Simulation summary

We ran r²SCAN on Nb3 Te1 (Pm-3n) and found that its energy below which phonons contribute half of the electrical resistivity at 77 K is 18 meV.

We ran r²SCAN on Sr2GdNbO6 (P21/c) (at 300 K) and found that its single-grain lattice thermal conductivity κ_l (a axis, 100 nm grain) is 2.0 W m-1 K-1, its b-axis κ_ph within one 100 nm crystallite is 2.0 W m-1 K-1 and its lattice thermal conductivity κ_L of an individual 100 nm crystallite along the c axis is 1.9 W m-1 K-1.

When holes in GaAlSbAs (R3m) is calculated with r²SCAN+SOC (remark: The undoped crystal's own electrons and holes change the coefficient by 10 μV/K or more up to 10¹⁹ per cm³ at 300 K, up to 10¹⁹ at 600 K and up to 10²⁰ at 900 K, and the second set's often at heavier doping and lower temperature too. Those values, of which some even have their sign reversed, hang on the gap, and on giving electrons and holes the same relaxation time. r2SCAN usually makes a gap too narrow. HSE06 gives these bands a gap of 0.04 eV), the S (300 K, doping 1e+18 cm⁻³) is 3 uV/K, the S (300 K, doping 1e+19 cm⁻³) is 125 uV/K, the S (300 K, doping 1e+20 cm⁻³) is 68 uV/K and the S (300 K, doping 1e+21 cm⁻³) is 27 uV/K.

When orthorhombic molybdenum hemicarbide is calculated with r²SCAN, the volume is 12.4 A^3/atom.

We ran r²SCAN on NaY(SO4)2 (sodium yttrium double sulfate) (P21/m) and found that its S–O nearest-neighbor distance is 1.45 Å, its Y–O nearest-neighbor distance is 2.27 Å and its Na–O nearest-neighbor distance is 2.29 Å.

We ran r²SCAN on ZnSiF6 (zinc fluosilicate) (R-3) and found that its 1D u_rms(Zn) at 0 K is 0.042 Å, its 1D u_rms(Si) at 0 K is 0.042 Å and its 1D u_rms(F) at 0 K is 0.060 Å.

We ran HSE06+SOC on positive charge carriers (holes) in Ag2 Cd1 S2 Se2 Sn1 (Fmm2) and found that its S (900 K, doping 1e+18 cm⁻³) is 614 uV/K, its S (900 K, doping 1e+19 cm⁻³) is 499 uV/K, its S (900 K, doping 1e+20 cm⁻³) is 309 uV/K and its S (900 K, doping 1e+21 cm⁻³) is 148 uV/K.

We ran r²SCAN on As1 Be1 P1 Sn1 (Cc) and found that its RI for light linearly polarised in the direction θ = 20° (from z), φ = 180° (from x) is 3.178, its refractive index for light polarized along the b axis is 3.296 and its RI for light linearly polarised in the direction θ = 70° (from z), φ = 0° (from x) is 3.309.